DFT results

According to HSE06 ΔSCF on r²SCAN+rVV10 geometries, a surface Si atom (bonded to 3 Si, and to C of the adsorbate; 2.0 Å below the adsorbate-free surface's top heavy atom) beside reacted GaMe3 (split into C2H6BrGa (with Br from the slab, with no bond to the surface) and CH3 (on Si)) on Si(100)-(2×1):Br with Br–Si–Si–Br dimers (θ = 0.85 nm⁻²) (remark: its lab check passed, but had no case like this; other products may be lower) has a Si 2p3/2 core-level binding energy (CLBE, from the surface's pre-adsorption vacuum level, aligned to one measured peak) of 104.98 eV and a Si 2p3/2 binding energy shift relative to the substrate peak of 0.17 eV.

At the HSE06 ΔSCF on r²SCAN+rVV10 geometries level, a surface Si atom (bonded to 3 N, and to O of the adsorbate; 1.3 Å below the adsorbate-free surface's top heavy atom) beside adsorbed atomic O on (10-10) face of beta-Si3N4 bearing 4.5 NH2 and 4.5 NH species per square nanometre (θ = 0.76 nm⁻²) (remark: its lab check passed, but had no case like this; at best metastable, as a reacted form is lower; a bond of the surface opens) shows a Si 2p3/2 core-level binding energy (CLBE, from the surface's pre-adsorption vacuum level, aligned to one measured peak) of 105.90 eV and a Si 2p3/2 binding energy shift relative to the substrate peak of 0.31 eV.

At the HSE06 ΔSCF on r²SCAN+rVV10 geometries level, a surface Si atom (bonded to 2 Si and Ge, and to Cl of the adsorbate; 3.4 Å below the adsorbate-free surface's top heavy atom) beside reacted Cl2 (split into 2 × Cl (on Si)) on Cl/Si0.5Ge0.5(100)-(2×1) with two Cl per dimer, one on each atom (θ = 0.82 nm⁻²) (remark: one random arrangement of the alloy; other products may be lower) shows a Si 2p3/2 core-level binding energy (CLBE, from the surface's pre-adsorption vacuum level, aligned to one measured peak) of 106.29 eV and a Si 2p3/2 binding energy shift relative to the substrate peak of 0.86 eV.

At the HSE06 ΔSCF on r²SCAN+rVV10 geometries level, a surface Si atom (bonded to 4 O, and to O of the adsorbate; 1.5 Å below the adsorbate-free surface's top heavy atom) beside intact adsorbed Si(OEt)4 on dried a-SiO2 with strained, exposed Si atoms and 1.4 free OH groups per nm² (θ = 0.69 nm⁻²) (remark: its lab check passed, but had no case like this; one small patch, and a learned potential made the glass; the surface is metastable, as it has a lower form; at best metastable, as a reacted form is lower) shows a Si 2p3/2 core-level binding energy (CLBE, from the surface's pre-adsorption vacuum level, aligned to one measured peak) of 109.52 eV and a Si 2p3/2 binding energy shift relative to the substrate peak of 0.67 eV.

According to PBEsol ΔSCF on r²SCAN+rVV10 geometries, a Si atom (bonded to 3 H and Si, and to O of the surface) of intact adsorbed Si2H6 on clean m-HfO2(-111) (θ = 0.76 nm⁻²) (remark: its lab check passed, but had no case like this; at best metastable, as a reacted form is lower) has a Si 2p3/2 core-level binding energy (CLBE, from the surface's pre-adsorption vacuum level, aligned to one measured peak) of 105.77 eV.